Calculated properties

When Cu2InGaS4 in I-42m is calculated with PET-OMAD-S (machine-learned potential), the second-order elastic constant C44 is 39.45 GPa, the Poisson's ratio (Voigt–Reuss–Hill average) is 0.342, the longitudinal acoustic velocity (polycrystalline average) is 4.944 km s⁻¹, the shear sound speed (polycrystalline) is 2.423 km s⁻¹ and the θD from elastic constants is 301.2 K.
When Hf4MoSi3C8 in P3m1 is calculated with PET-OMat-S (machine-learned potential), the second-order elastic constant C44 is 7.46 GPa and the Poisson's ratio (Voigt–Reuss–Hill average) is 0.408.
When Au3GaTe4 in I-42m is calculated with PET-OMat-S (machine-learned potential), the second-order elastic constant C44 is 19.73 GPa and the Poisson's ratio (Voigt–Reuss–Hill average) is 0.363.
We ran PET-OMat-S (machine-learned potential) on NiSn8 in P-62m and found that its second-order elastic constant C44 is 12.24 GPa, its Poisson's ratio (Voigt–Reuss–Hill average) is 0.455, its longitudinal acoustic velocity (polycrystalline average) is 2.553 km s⁻¹, its shear sound speed (polycrystalline) is 0.733 km s⁻¹ and its θD from elastic constants is 84.00 K.
We ran MACE-MPA-0 (machine-learned potential) on TiNi6P in P4/mmm and found that its second-order elastic constant C44 is 93.26 GPa, its Poisson's ratio (Voigt–Reuss–Hill average) is 0.317, its longitudinal acoustic velocity (polycrystalline average) is 5.995 km s⁻¹, its shear sound speed (polycrystalline) is 3.100 km s⁻¹ and its θD from elastic constants is 461.7 K.
When LaFe2BiO6 in R-3 is calculated with PET-OMat-S (machine-learned potential) (remark: not the ground state), the second-order elastic constant C44 is 37.81 GPa, the Poisson's ratio (Voigt–Reuss–Hill average) is 0.329, the longitudinal acoustic velocity (polycrystalline average) is 5.510 km s⁻¹, the shear sound speed (polycrystalline) is 2.780 km s⁻¹ and the θD from elastic constants is 372.9 K.
We ran PET-OMat-S (machine-learned potential) on Fe6GaGe in P-6m2 and found that its second-order elastic constant C44 is 49.13 GPa, its Poisson's ratio (Voigt–Reuss–Hill average) is 0.277, its longitudinal acoustic velocity (polycrystalline average) is 5.037 km s⁻¹, its shear sound speed (polycrystalline) is 2.799 km s⁻¹ and its θD from elastic constants is 404.7 K.
When La2Er2In2O in I4/mmm is calculated with SevenNet-l3i5 (machine-learned potential), the second-order elastic constant C44 is 8.91 GPa, the Poisson's ratio (Voigt–Reuss–Hill average) is 0.382, the longitudinal acoustic velocity (polycrystalline average) is 3.393 km s⁻¹, the shear sound speed (polycrystalline) is 1.485 km s⁻¹ and the θD from elastic constants is 166.4 K.
When FePt4PdP in P4/mmm is calculated with SevenNet-0 (machine-learned potential), the second-order elastic constant C44 is 48.59 GPa, the Poisson's ratio (Voigt–Reuss–Hill average) is 0.383, the longitudinal acoustic velocity (polycrystalline average) is 4.194 km s⁻¹, the shear sound speed (polycrystalline) is 1.829 km s⁻¹ and the θD from elastic constants is 248.7 K.
When CoCu6 in R-3 is calculated with EAM (force field), the second-order elastic constant C44 is 44.74 GPa, the Poisson's ratio (Voigt–Reuss–Hill average) is 0.327, the longitudinal acoustic velocity (polycrystalline average) is 4.774 km s⁻¹, the shear sound speed (polycrystalline) is 2.420 km s⁻¹ and the θD from elastic constants is 355.4 K.
When Sc3CoGa3Ge2 in P-62m is calculated with MACE-MPA-0 (machine-learned potential), the second-order elastic constant C44 is 75.62 GPa, the Poisson's ratio (Voigt–Reuss–Hill average) is 0.272, the longitudinal acoustic velocity (polycrystalline average) is 5.344 km s⁻¹, the shear sound speed (polycrystalline) is 2.990 km s⁻¹ and the θD from elastic constants is 385.7 K.
When FeCoNi6 in P4/mmm is calculated with PBEsol, the second-order elastic constant C44 is 148.9 GPa, the Poisson's ratio (Voigt–Reuss–Hill average) is 0.295, the longitudinal acoustic velocity (polycrystalline average) is 6.343 km s⁻¹, the shear sound speed (polycrystalline) is 3.420 km s⁻¹ and the θD from elastic constants is 518.6 K.
When Cr2AlN in P63/mmc is calculated with PET-OMat-S (machine-learned potential), the second-order elastic constant C44 is 94.55 GPa, the Poisson's ratio (Voigt–Reuss–Hill average) is 0.262, the longitudinal acoustic velocity (polycrystalline average) is 6.147 km s⁻¹, the shear sound speed (polycrystalline) is 3.491 km s⁻¹ and the θD from elastic constants is 519.0 K.
We ran PET-OMat-S (machine-learned potential) on Pt2Zn in P63/mmc and found that its second-order elastic constant C44 is 21.61 GPa, its Poisson's ratio (Voigt–Reuss–Hill average) is 0.412, its longitudinal acoustic velocity (polycrystalline average) is 3.762 km s⁻¹, its shear sound speed (polycrystalline) is 1.452 km s⁻¹ and its θD from elastic constants is 198.1 K.
We ran CHGNet 0.3.0 (machine-learned potential) on LaNi2TaO6 in R3 and found that its second-order elastic constant C44 is 39.45 GPa, its Poisson's ratio (Voigt–Reuss–Hill average) is 0.346, its longitudinal acoustic velocity (polycrystalline average) is 4.894 km s⁻¹, its shear sound speed (polycrystalline) is 2.372 km s⁻¹ and its θD from elastic constants is 345.6 K.
In the lab, NbC (Fm-3m) shows a C44 of 150 GPa (rock salt, single crystal), a Poisson's ratio of 0.229 and a Debye temperature of 761 K (calorimetric, per gram-atom of alloy, low-temperature heat capacity). We ran LDA on rock-salt columbium carbide and found that its second-order elastic constant C44 is 174.6 GPa, its Poisson's ratio (Voigt–Reuss–Hill average) is 0.233, its longitudinal acoustic velocity (polycrystalline average) is 8.877 km s⁻¹, its shear sound speed (polycrystalline) is 5.240 km s⁻¹ and its θD from elastic constants is 776.2 K.
When Y2Pt3PdSn2 in P3m1 (on the lattice of Y2Pt3PdGa2) is calculated with PET-OMAD-S (machine-learned potential), the second-order elastic constant C44 is 71.52 GPa, the Poisson's ratio (Voigt–Reuss–Hill average) is 0.351, the longitudinal acoustic velocity (polycrystalline average) is 4.667 km s⁻¹, the shear sound speed (polycrystalline) is 2.237 km s⁻¹ and the θD from elastic constants is 284.5 K.
We ran MACE-MPA-0 (machine-learned potential) on MnRh2Pb4 in P4/mmm (remark: not the ground state) and found that its second-order elastic constant C44 is 16.45 GPa, its maximum zone-centre vibrational frequency of the computational cell is 129.2 cm-1, its Poisson's ratio (Voigt–Reuss–Hill average) is 0.357, its longitudinal acoustic velocity (polycrystalline average) is 2.942 km s⁻¹, its shear sound speed (polycrystalline) is 1.386 km s⁻¹ and its θD from elastic constants is 164.7 K.
We ran SevenNet-0 (machine-learned potential) on Cu2Cr3SbS8 in R-3m and found that its second-order elastic constant C44 is 28.11 GPa, its Poisson's ratio (Voigt–Reuss–Hill average) is 0.315, its longitudinal acoustic velocity (polycrystalline average) is 5.151 km s⁻¹, its shear sound speed (polycrystalline) is 2.675 km s⁻¹ and its θD from elastic constants is 339.1 K.
We ran PET-MAD-S 1.6 (machine-learned potential) on MgV2B6 in P6/mmm and found that its second-order elastic constant C44 is 166.3 GPa, its Poisson's ratio (Voigt–Reuss–Hill average) is 0.102, its longitudinal acoustic velocity (polycrystalline average) is 10.07 km s⁻¹, its shear sound speed (polycrystalline) is 6.700 km s⁻¹ and its θD from elastic constants is 1083 K.
When Sr6CSeCl6 in P4/mmm is calculated with PBEsol, the second-order elastic constant C44 is 13.40 GPa, the Poisson's ratio (Voigt–Reuss–Hill average) is 0.260, the longitudinal acoustic velocity (polycrystalline average) is 4.393 km s⁻¹, the shear sound speed (polycrystalline) is 2.501 km s⁻¹ and the θD from elastic constants is 269.6 K.
We ran PET-OMAD-S (machine-learned potential) on Ga2AlAs2Sb in P3m1 and found that its second-order elastic constant C44 is 27.12 GPa, its Poisson's ratio (Voigt–Reuss–Hill average) is 0.272, its Vickers hardness (empirical model) is 4.688 GPa, its longitudinal acoustic velocity (polycrystalline average) is 4.495 km s⁻¹, its shear sound speed (polycrystalline) is 2.516 km s⁻¹ and its θD from elastic constants is 286.2 K.
We ran SevenNet-0+D3(BJ) (machine-learned potential) on LuScCu2O2Se2 in P4mm and found that its second-order elastic constant C44 is 19.38 GPa, its Poisson's ratio (Voigt–Reuss–Hill average) is 0.368, its longitudinal acoustic velocity (polycrystalline average) is 4.540 km s⁻¹, its shear sound speed (polycrystalline) is 2.075 km s⁻¹ and its θD from elastic constants is 284.1 K.
When La2Lu2In2O in I4/mmm is calculated with MACE-MPA-0 (machine-learned potential), the second-order elastic constant C44 is 20.37 GPa, the Poisson's ratio (Voigt–Reuss–Hill average) is 0.286, the longitudinal acoustic velocity (polycrystalline average) is 3.498 km s⁻¹, the shear sound speed (polycrystalline) is 1.916 km s⁻¹ and the θD from elastic constants is 214.0 K.
We ran PET-OMat-S (machine-learned potential) on Ta5W4 in P-3m1 and found that its second-order elastic constant C44 is 67.54 GPa, its Poisson's ratio (Voigt–Reuss–Hill average) is 0.371, its longitudinal acoustic velocity (polycrystalline average) is 4.231 km s⁻¹, its shear sound speed (polycrystalline) is 1.918 km s⁻¹ and its θD from elastic constants is 249.4 K.
When Ti4InN3 in P63/mmc is calculated with r²SCAN, the second-order elastic constant C44 is 139.4 GPa, the Poisson's ratio (Voigt–Reuss–Hill average) is 0.216, the longitudinal acoustic velocity (polycrystalline average) is 8.001 km s⁻¹, the shear sound speed (polycrystalline) is 4.817 km s⁻¹ and the θD from elastic constants is 695.5 K.
When ThCuSbO in P4/nmm is calculated with MACE-MPA-0 (machine-learned potential), the second-order elastic constant C44 is 16.47 GPa, the Poisson's ratio (Voigt–Reuss–Hill average) is 0.373, the longitudinal acoustic velocity (polycrystalline average) is 3.886 km s⁻¹, the shear sound speed (polycrystalline) is 1.747 km s⁻¹ and the θD from elastic constants is 219.2 K.
When RbLiZnS2 in I-4m2 is calculated with PET-MAD-S 1.6 (machine-learned potential), the second-order elastic constant C44 is 13.83 GPa, the Poisson's ratio (Voigt–Reuss–Hill average) is 0.233, the longitudinal acoustic velocity (polycrystalline average) is 4.166 km s⁻¹, the shear sound speed (polycrystalline) is 2.459 km s⁻¹ and the θD from elastic constants is 290.8 K.
When Ti2Sn in P63/mmc is calculated with PBEsol, the second-order elastic constant C44 is 54.30 GPa, the Poisson's ratio (Voigt–Reuss–Hill average) is 0.280, the longitudinal acoustic velocity (polycrystalline average) is 5.620 km s⁻¹, the shear sound speed (polycrystalline) is 3.108 km s⁻¹ and the θD from elastic constants is 395.7 K.
When PdAgZnAl in F-43m (on the lattice of PdAgZnIn) is calculated with r²SCAN, the second-order elastic constant C44 is 43.40 GPa and the Poisson's ratio (Voigt–Reuss–Hill average) is 0.360.
When Cu2InO4 in I41/a is calculated with MACE-MPA-0 (machine-learned potential), the second-order elastic constant C44 is 45.72 GPa, the Poisson's ratio (Voigt–Reuss–Hill average) is 0.332, the longitudinal acoustic velocity (polycrystalline average) is 5.521 km s⁻¹, the shear sound speed (polycrystalline) is 2.771 km s⁻¹ and the θD from elastic constants is 418.6 K.
We ran PET-OMat-S (machine-learned potential) on Li2NbVS4 in P-6m2 (on the lattice of Li2NbVSe4) and found that its second-order elastic constant C44 is 17.37 GPa, its Poisson's ratio (Voigt–Reuss–Hill average) is 0.036, its longitudinal acoustic velocity (polycrystalline average) is 4.209 km s⁻¹, its shear sound speed (polycrystalline) is 2.920 km s⁻¹ and its θD from elastic constants is 362.1 K.